Computed values

r2SCAN+rVV10 gives KPb31Se32 [Pm-3m] an atomic volume of 28.9 Å³ per atom. HSE06 gives Ag2 Ge1 Mg1 Te4 [I-4] a computed minimum vertical gap between the valence and conduction bands of 1.08 eV and a computed band-gap energy (incl. SOC) of 0.87 eV.